First-principles data

We ran GGA-PBE on KCrI₄ (R3̄, #148) and found that its average volume per atom is 40 Å3/atom.
We ran r²SCAN+U on Y₂CuTiO₆ (P2₁/m, #11) and found that its crystallographic density Dx is 5.08 g cm⁻³.
When FeScTa2O8 (P2/m) is calculated with r²SCAN+U, the crystallographic density Dx is 7.10 g cm⁻³ and the signed distance to the hull of all other phases (positive above) is 45 meV per atom.
When Na2AgP (Cmcm) is calculated with r²SCAN, the average volume per atom is 21 Å3/atom.
We ran GGA-PBE on Ta₃W₃B₂P₄ (Amm2, #38) (spin polarisation off) and found that its formation energy per atom is -0.6 eV/atom.
We ran r²SCAN+U on cubic perovskite KMnF₃ (Pm3̄m, #221) and found that its frozen-geometry energy gain of ferromagnetic over antiparallel order is -33.3 meV per magnetic atom, its change in the magnetic energy difference (antiparallel minus parallel) per 1% volume increase is 1.76 meV per magnetic atom, its ratio of local moment magnitudes in the ferromagnetic state to those in the antiferromagnetic state is 1.01, its excess volume ΔV/V of the FM configuration over the antiparallel configuration is 0.54 %, its percentage loss of antiferromagnetic stabilisation energy (vs FM) under 1% tensile volumetric strain is 5.3 % and its energy of the ferromagnetic state relative to the antiferromagnetic state at the same geometry is 33 meV per magnetic atom.
When NaLiMg₃Sn₂ (C2/m, #12) is calculated with r²SCAN, the formation energy per atom is -0.3 eV/atom.
When EuAlSi (P6₃/mmc, #194) is calculated with r²SCAN, the maximum local moment m_max is 6.82 μB, the spontaneous magnetization is 0.00 T, the absolute value of the spin polarization at EF is 0.0 % and the ferromagnetic stabilization energy relative to the lowest competing magnetic order is -7 meV per magnetic atom.
When RbScOF₂ (I4/mmm, #139) is calculated with GGA-PBE, the average volume per atom is 15 Å3/atom.
When Sc5Ta3N6 (R-3m) is calculated with r²SCAN, the magnetic moment per atom is 0.0 μB per atom.
We ran r²SCAN+U on RbInCrF₄ (Cccm, #66) and found that its formation energy per atom is -2.4 eV/atom.
When MnF (Pnma, #62) is calculated with GGA-PBE, the crystallographic density Dx is 3.88 g cm⁻³, the signed distance to the hull of all other phases (positive above) is 444 meV per atom and the cohesive energy Ec is 3.84 eV/atom.
When KAg2VS4 (Ama2) is calculated with HSE, the calculated bandgap is 1.9 eV.
When BaRh₂BiSb (I4mm, #107) is calculated with r²SCAN, the magnetic moment per atom is 0.0 μB per atom.
We ran GGA-PBE on Li₃YScSi₃ (P4/nmm, #129) and found that its average volume per atom is 18 Å3/atom.
We ran r²SCAN+U on FeMoO4 (P-421m) and found that its current spin polarization P (maximized over direction) is 0.0 %, its largest altermagnetic band splitting is 0.00 eV, its average AM spin splitting is 0.000 eV and its energy by which the lowest altermagnetic ordering is favored over its best non-AM competitor is -10.4 meV per magnetic atom.
When TlPbF₃ (Pnma, #62) is calculated with r²SCAN+rVV10, the modulus of rigidity is 11 GPa and the elastic modulus (E) is 29 GPa.
We ran HSE on CsCdP (P4/nmm, #129) and found that its calculated minimum direct band gap is 1.13 eV.
When LiBO₂ (Pna2₁, #33) is calculated with r²SCAN, the modulus of rigidity is 123 GPa and the elastic modulus (E) is 298 GPa.
When Li2NiO2 (P-3m1) is calculated with r²SCAN, the crystallographic density Dx is 4.20 g cm⁻³, the signed distance to the hull of all other phases (positive above) is 30 meV per atom and the cohesive energy Ec is 4.35 eV/atom.
When MoSiO₄ (C2/m, #12) is calculated with r²SCAN, the average volume per atom is 10 Å3/atom.
We ran r²SCAN on AcMn2GeN (Cmcm) and found that its maximum local moment m_max is 3.27 μB, its spontaneous magnetization is 0.00 T and its ferromagnetic stabilization energy relative to the lowest competing magnetic order is -311.6 meV per magnetic atom.
When (H₃O)MgF₃·6H₂O (P31c, #159) (start: r²SCAN) is calculated with GW (G0W0@r²SCAN), the calculated bandgap is 9.9 eV.
We ran r²SCAN+rVV10 on ordered BaAs₀.₅P₂.₅ (Cm, #8) and found that its crystallographic density Dx is 4.23 g cm⁻³, its signed distance to the hull of all other phases (positive above) is 42 meV per atom and its cohesive energy Ec is 3.95 eV/atom.